Computed values

CaRu₂Ga₃ in No. 63 was studied in r2SCAN, where its lattice constant a equals 9.626 Å, its lattice constant b equals 7.770 Å and its lattice constant c equals 5.786 Å.

Within r2SCAN, Co₂NiCu₂ in No. 166 is found to have a lattice constant a of 2.476 Å, a lattice constant c of 31.10 Å, a density of 9.161 g/cm³, a mean distance to the nearest neighbour of 2.476 Å and a shortest distance between two atoms of 2.476 Å.

PtPd4Cu3 in Pmma was studied in r2SCAN, where its lattice constant a equals 8.851 Å, its lattice constant b equals 5.384 Å and its lattice constant c equals 4.639 Å.

Sr₃AlO in No. 221 was studied in r2SCAN, where its lattice constant a equals 5.176 Å.